formula	case	method	remark	result
reaction of [Pt(C$_{2}$H$_{8}$N$_{2}$)(H$_{2}$O)$_{2}$]²⁺ with C$_{2}$H$_{8}$N$_{2}$ in water to give [Pt(C$_{2}$H$_{8}$N$_{2}$)$_{2}$]²⁺ and 2 H$_{2}$O	ligand, in any protonation state: ethylenediamine	LC-ωPBE-D3(BJ)/SMD//B3LYP-D4 with no outer waters	the same calculation in ωB97M-V/SMD missed its lab check; the method's mean absolute error on like measurements is 10.4 log units	log10 of the binding constant at 25 °C 31.8
the aqueous equilibrium [Ba(H2O)9]²⁺ + C10H12N2O8⁴⁻ ⇌ [Ba(C10H12N2O8)(H2O)2]²⁻ + 7 H2O	ligand, in any protonation state: ethylenediaminetetraacetate	r2SCAN-D4/SMD//B3LYP-D4 with no outer waters	the same calculation in ωB97M-V/SMD missed its lab check; the method's mean absolute error on like measurements is 10.1 log units	log10 of the binding constant at 25 °C 24.0
formation of [Pd(C$_{3}$H$_{4}$N$_{2}$)$_{2}$(H$_{2}$O)$_{2}$]²⁺ from [Pd(C$_{3}$H$_{4}$N$_{2}$)(H$_{2}$O)$_{3}$]²⁺ and C$_{3}$H$_{4}$N$_{2}$ in aqueous solution with release of H$_{2}$O	ligand, in any protonation state: imidazole	PBE0-D3(BJ)/SMD//B3LYP-D4 with 12 explicit outer waters	the same calculation in ωB97M-V/SMD missed its lab check; the method's mean absolute error on like measurements is 3.3 log units; a structure keeps a stray imaginary mode	log10 of the binding constant at 25 °C 9.6
ligand substitution [Cd(CH$_{2}$N$_{5}$)(H$_{2}$O)$_{5}$]⁺ + CH$_{2}$N$_{5}$⁻ → [Cd(CH$_{2}$N$_{5}$)$_{2}$(H$_{2}$O)$_{4}$] + H$_{2}$O in aqueous solution	ligand, in any protonation state: 5-aminotetrazolate	ωB97M-V/SMD//B3LYP-D4 with 12 explicit outer waters	this method missed its lab check; the method's mean absolute error on like measurements is 2.5 log units	log10 of the binding constant at 25 °C 0.4; standard Gibbs energy of reaction at 25 °C -2.2 kJ/mol
aqueous-phase ligand exchange [Ni(C$_{5}$H$_{7}$O$_{2}$)(H$_{2}$O)$_{4}$]⁺ + C$_{5}$H$_{7}$O$_{2}$⁻ → [Ni(C$_{5}$H$_{7}$O$_{2}$)$_{2}$(H$_{2}$O)$_{2}$] + 2 H$_{2}$O	ligand, in any protonation state: acetylacetonate	ωB97M-V/SMD//B3LYP-D4 with no outer waters	this method missed its lab check; the method's mean absolute error on like measurements is 9.3 log units	log10 of the binding constant at 25 °C 12.0; standard Gibbs energy of reaction at 25 °C -68.4 kJ/mol
[Rh(NH$_{3}$)(H$_{2}$O)$_{5}$]³⁺ + NH$_{3}$ ⇌ [Rh(NH$_{3}$)$_{2}$(H$_{2}$O)$_{4}$]³⁺ + H$_{2}$O in water	-	ωB97M-V/C-PCM//B3LYP-D4 with no outer waters	the same calculation in ωB97M-V/SMD missed its lab check	log10 of the binding constant at 25 °C 15.9
Cu(H$_{2}$PO$_{4}$)$_{2}$(H$_{2}$O)$_{3}$(aq) + H$_{2}$PO$_{4}$⁻ = Cu(H$_{2}$PO$_{4}$)$_{3}$(H$_{2}$O)$_{2}$⁻ + H$_{2}$O	ligand, in any protonation state: phosphate	r2SCAN-D4/SMD//B3LYP-D4 with 12 explicit outer waters	the same calculation in ωB97M-V/SMD missed its lab check; the method's mean absolute error on like measurements is 2.9 log units; a species may have a lower form	log10 of the binding constant at 25 °C 1.8
reaction [Rh(H$_{2}$O)$_{6}$]³⁺ + C$_{3}$H$_{3}$N$_{2}$⁻ ⇌ [Rh(C$_{3}$H$_{4}$N$_{2}$)(OH)(H$_{2}$O)$_{4}$]²⁺ + H$_{2}$O in aqueous solution	ligand, in any protonation state: imidazole	PBE0-D3(BJ)/SMD//B3LYP-D4 with 12 explicit outer waters	the same calculation in ωB97M-V/SMD missed its lab check; the method's mean absolute error on like measurements is 3.3 log units	log10 of the binding constant at 25 °C 24.6
aqueous-phase ligand exchange [Ce(C$_{2}$O$_{4}$)(H$_{2}$O)$_{6}$]²⁺ + C$_{2}$O$_{4}$²⁻ → [Ce(C$_{2}$O$_{4}$)$_{2}$(H$_{2}$O)$_{5}$] + H$_{2}$O	ligand, in any protonation state: oxalate	ωB97M-V/SMD//B3LYP-D4 with 12 explicit outer waters	this method missed its lab check; the method's mean absolute error on like measurements is 2.5 log units	log10 of the binding constant at 25 °C 8.3; standard Gibbs energy of reaction at 25 °C -47.5 kJ/mol
aqueous reaction [Au(H$_{2}$O)$_{4}$]3+ + C$_{10}$H$_{12}$N$_{2}$O$_{8}$4- ⇄ [Au(C$_{10}$H$_{13}$N$_{2}$O$_{8}$)(OH)]- + 3 H$_{2}$O	ligand, in any protonation state: ethylenediaminetetraacetate	ωB97M-V/SMD//B3LYP-D4 with no outer waters	this method missed its lab check; the method's mean absolute error on like measurements is 9.3 log units	log10 of the binding constant at 25 °C 82.0; standard Gibbs energy of reaction at 25 °C -468.0 kJ/mol
the aqueous equilibrium [Ga(H2O)6]³⁺ + C5H8NO2⁻ ⇌ [Ga(C5H8NO2)(H2O)4]²⁺ + 2 H2O	ligand, in any protonation state: L-prolinate	ωB97M-V/C-PCM//B3LYP-D4 with no outer waters	the same calculation in ωB97M-V/SMD missed its lab check	log10 of the binding constant at 25 °C 30.8
reaction [Zn(H$_{2}$O)$_{6}$]²⁺ + C$_{6}$H$_{12}$NO$_{4}$⁻ ⇌ [Zn(C$_{6}$H$_{12}$NO$_{4}$)(H$_{2}$O)$_{2}$]⁺ + 4 H$_{2}$O in aqueous solution	ligand, in any protonation state: bicinate	PBE0-D3(BJ)/SMD//B3LYP-D4 with no outer waters	the same calculation in ωB97M-V/SMD missed its lab check; the method's mean absolute error on like measurements is 10.0 log units	log10 of the binding constant at 25 °C 17.0